Simulation summary

According to PBEsol + Boltzmann transport with a constant mean free path, ThCr2Si2-type Pd2LaAs2 (cell and coordinates from the r²SCAN meta-GGA) (remark: the same calculation in r2SCAN missed its lab check) has an ordinary R_H (B ∥ a, B → 0, 295 K) of 3.92 ×10⁻¹⁰ m³/C, a low-field ordinary R_H (295 K, H ∥ c) of 2.63 ×10⁻¹⁰ m³/C and an orientationally averaged weak-field ordinary Hall coefficient at 295 K of 3.49 ×10⁻¹⁰ m³/C.

At the LAK + Boltzmann transport with a constant mean free path level, AuNaGe (space group Imm2) (crystal structure from r²SCAN, cell edges a, b, c in order of increasing length) (remark: the same calculation in r2SCAN missed its lab check; so anisotropic that a polycrystal's value can lie far from the mean) shows an ordinary R_H (B ∥ a, B → 0, 295 K) of 2.42 ×10⁻¹⁰ m³/C, a weak-field ordinary Hall coefficient at 295 K with the magnetic field along the b axis of 2.36 ×10⁻¹⁰ m³/C, a low-field ordinary R_H (295 K, H ∥ c) of 4.33 ×10⁻¹⁰ m³/C and an orientationally averaged weak-field ordinary Hall coefficient at 295 K of 3.04 ×10⁻¹⁰ m³/C.